DFT results

Crystal	Case	Theory	Remark	Reaction entropy at 298 K and 1 bar [J/(mol K)]	Zero-point contribution to the reaction enthalpy [kJ/mol]
the gas-phase addition MoO2F2 + H2 → Mo(OH)2F2	-	ωB97X-D3(BJ)	-	-81.5	24.2
vapor-phase oxidative addition (OA) step Pt(CH3)2 + H2O → PtH(CH3)2(OH)	-	ωB97X-D3(BJ)	-	-140.2	6.9
vapor-phase addition reaction between Ta((CH3)3CN)(N(CH3)2)3 and NH3 that yields Ta((CH3)3CNH)(N(CH3)2)3(NH2)	-	ωB97X-D3(BJ)	-	-158.5	10.3
gas-phase ligand exchange Mo((CH3)3CN)2(N(CH3)2)2 + Si2H6 → MoH((CH3)3CN)2(N(CH3)2) + CH3N(CH3)SiH2SiH3	-	ωB97X-D3(BJ)	-	22.4	3.6
the gas-phase abstraction PtCl2(CO)2 + CH3 → PtCl(CO)2 + CH3Cl	-	ωB97X-D3(BJ)	-	30.4	13.2
In(CH3)3 + AlH3 → InH(CH3)2 + AlH2(CH3) (gas-phase ligand exchange)	-	ωB97X-D3(BJ)	-	13.5	0.8
gas-phase ligand-exchange reaction AlCl3 + SiH3N(CH3)2 → Al(N(CH3)2)Cl2 + SiH3Cl	-	ωB97X-D3(BJ)	-	-10.9	0.6
gas-phase ligand-exchange reaction PtCl2(CO)2 + SiH3N(CH3)2 → Pt(N(CH3)2)Cl(CO)2 + SiH3Cl	-	ωB97X-D3(BJ)	-	-17.5	-1.5
homogeneous gas reaction BCl3 + SiF2 → BCl2SiClF2 (bond insertion)	-	ωB97X-D3(BJ)	-	-144.3	7.5
gas-phase metathesis [NiCl2(tmeda)] + BH3 → [NiHCl(tmeda)] + BH2Cl	tmeda: tetramethylethylenediamine	ωB97X-D3(BJ)	a ground state's spin is unsure	23.3	-0.8
gas-phase ligand-exchange reaction GaF3 + SiH3N(CH3)2 → Ga(N(CH3)2)F2 + SiH3F	-	ωB97X-D3(BJ)	-	-6.7	0.6
the gas-phase addition MoO2Br2 + SiH2Cl2 → MoO(SiH2ClO)Br2Cl	-	ωB97X-D3(BJ)	-	-168.2	3.9
gas-phase reaction H2O + cyclo[OSiH2OSiH2OSiH2] → HOSiH2OSiH2OSiH2OH	second reactant: a molecular model of a siloxane ring of three Si; surface modeled: silica	ωB97X-D3(BJ)	-	-110.6	7.9
the gas-phase insertion SiH4 + SiH2 → Si2H6	-	ωB97X-D3(BJ)	-	-139.1	16.0
Hf(N(CH3)2)4 + SiH4 → Hf(N(CH3)2)3(SiH3) + HN(CH3)2 (silylation, gas phase)	-	ωB97X-D3(BJ)	-	22.9	13.6
gas-phase silylation reaction Ga(CH3)3 + SiHCl3 → Ga(SiCl3)(CH3)2 + CH4	-	ωB97X-D3(BJ)	-	-10.3	3.6
homogeneous gas reaction MoO2Br2 + SiH2 → MoO2(SiH2Br)Br (bond insertion)	-	ωB97X-D3(BJ)	a species has a lower, rearranged form	-142.3	15.0
homogeneous gas reaction MoOCl4 + SiF2 → MoO(SiClF2)Cl3 (bond insertion)	-	ωB97X-D3(BJ)	-	-165.2	8.0
gas-phase reaction Si(CH3)3(N(CH3)2) + SiCl(OSiH3)3 → SiCl(CH3)3 + Si(OSiH3)3(N(CH3)2)	second reactant: a molecular model of a chloride; surface modeled: silica	ωB97X-D3(BJ)	-	-19.8	1.7
MoOCl4 + AlI3 → MoOCl3I + AlClI2 (gas-phase ligand exchange)	-	ωB97X-D3(BJ)	-	24.8	-0.4
the gas-phase ligand exchange SnCl4 + AlI3 → SnCl3I + AlClI2	-	ωB97X-D3(BJ)	-	21.0	0.0
the gas-phase ligand exchange MoO2F2 + AlCl3 → MoO2ClF + AlCl2F	-	ωB97X-D3(BJ)	-	14.8	0.1
the gas-phase protolysis MoO2Cl2 + HI → MoO2ClI + HCl	-	ωB97X-D3(BJ)	-	4.5	2.0
gas-phase reaction Ru(C2H5)Cp(CO)2 + cyclo[NHSiH2NHSiH2] → Ru(NHSiH2NHSiH2CH2CH3)Cp(CO)2	second reactant: a molecular model of a silazane ring of two Si; surface modeled: silicon nitride	ωB97X-D3(BJ)	a structure keeps a stray imaginary mode	-160.4	2.8
MoF6 + SiH2Cl2 → MoClF5 + SiH2ClF (gas-phase ligand exchange)	-	ωB97X-D3(BJ)	-	19.0	0.2
gas-phase ligand exchange MoO2(acac)2 + Si2H6 → MoH(O)2(acac) + CH3C(O)CHC(CH3)OSiH2SiH3	acac: acetylacetonate	ωB97X-D3(BJ)	-	42.3	2.8
gas-phase reaction Hf(N(CH3)2)4 + SiH3NHSiH3 → Hf(N(SiH3)2)(N(CH3)2)3 + HN(CH3)2	second reactant: a molecular model of an imide bridge; surface modeled: silicon nitride	ωB97X-D3(BJ)	-	-18.1	7.8
the gas-phase protolysis Si(CH3)3(N(CH3)2) + HCl → SiCl(CH3)2(N(CH3)2) + CH4	-	ωB97X-D3(BJ)	-	-8.6	9.3
gas-phase reaction Hf(MeCp)2(CH3)2 + Si(O)(OSiH3)2 → Hf(OSi(CH3)(OSiH3)2)(MeCp)2(CH3)	second reactant: a molecular model of a silanone, which is an Si=O; surface modeled: silica	ωB97X-D3(BJ)	-	-199.6	10.6
gas-phase reaction WCl5 + Si(CH3)(OSiH3)3 → W(CH3)Cl4 + SiCl(OSiH3)3	second reactant: a molecular model of a methyl; surface modeled: a low-k organosilicate	ωB97X-D3(BJ)	-	33.4	-2.6
gas-phase conversion of MoO2I2 to MoO2(CH3O)I via protonolysis by CH3OH with release of HI	-	ωB97X-D3(BJ)	-	-2.1	-12.3
the gas-phase ligand exchange TaCl5 + SiH2I2 → TaCl4I + SiH2ClI	-	ωB97X-D3(BJ)	-	13.8	0.5